Compound  Symmetry  System  Method  Result
LiBiSn$_2$O$_6$  R3, rhombohedral  Pb-on-Bi substitution, 1 out of 4  DFT-PBE  total magnetization of the cell 0.999 μ_B; maximum site-projected spin moment 0.200 μ_B
BaNi$_2$As$_2$(0 0 1) surface  C2/m, monoclinic  11.7 Å thick  optB88-vdW  specific surface energy 0.77 J m-2